First-principles data

- LaCsSeTe (R3m): PBEsol harmonic mean of the directional hole effective masses 0.548 m₀, arithmetic mean of the Voigt and Reuss shear moduli 16.47 GPa, Young's modulus E in the Hill approximation 41.84 GPa, C11 53.30 GPa, C12 16.87 GPa
- Mg4STe3 (P3m1): r2SCAN harmonic mean of the directional hole effective masses 0.576 m₀
- NaNCO (R3m), at a pressure of 7.5 GPa: LDA harmonic mean of the directional hole effective masses 1.867 m₀
- K3Tl2InO6 (C2/m): LDA (remark: doubtful) harmonic mean of the directional hole effective masses 1.175 m₀
- In6P2AsSb3 (P3m1): HISS (remark: doubtful: the gap is so narrow that the bands may be inverted) harmonic mean of the directional hole effective masses 0.117 m₀
- strontium pyrovanadate (C2/m): r2SCAN harmonic mean of the directional hole effective masses 2.931 m₀
- Al2Ga4As3P3 (P3m1): r2SCAN harmonic mean of the directional hole effective masses 0.266 m₀
- Ca2AgGaTe4 (I-42m): r2SCAN harmonic mean of the directional hole effective masses 2.370 m₀
- InGa2BAs2P2 (Cm): r2SCAN harmonic mean of the directional hole effective masses 0.168 m₀, highest Γ-point phonon frequency of the simulation cell 619.8 cm^-1, formation energy referenced to the Cm phases of InGa2BAs4 and InGa2BP4 -3.493 meV atom⁻¹
- rubidium rhodium telluride RbRhTe2 (R-3m): PBEsol harmonic mean of the directional hole effective masses 0.556 m₀, arithmetic mean of the Voigt and Reuss shear moduli 23.91 GPa, Young's modulus E in the Hill approximation 60.98 GPa, C11 101.5 GPa, C12 31.83 GPa
- B6AsP3Sb2 (P1): r2SCAN harmonic mean of the directional hole effective masses 0.253 m₀, highest Γ-point phonon frequency of the simulation cell 773.7 cm^-1, formation energy referenced to the Imm2 phases of B3As2Sb and B3P2Sb 3.001 meV atom⁻¹
- AlAgSiTe3Se (P1): TASK (remark: doubtful) harmonic mean of the directional hole effective masses 1.214 m₀
- ordered In0.25Al0.25Ga0.5As0.5Sb0.5 (Pm): LMBJ harmonic mean of the directional hole effective masses 0.174 m₀
- lithium silver oxide LiAg3O2 (Amm2): HSE06 harmonic mean of the directional hole effective masses 0.460 m₀, highest Γ-point phonon frequency of the simulation cell 588.8 cm^-1
- ordered In0.75Ga0.25As0.25P0.25Sb0.5 (Cm): HISS+SOC harmonic mean of the directional hole effective masses 0.085 m₀, formation energy referenced to the Cm phases of In3GaAs2Sb2 and In3GaP2Sb2 -0.715 meV atom⁻¹
- Zn4CdBeS2TeSe3 (P1): LDA harmonic mean of the directional hole effective masses 0.265 m₀